crystal & space group & functional & bulk modulus [GPa] \\
\hline
AsGe₂PRb₂ & P3m1 & r²SCAN & 37 \\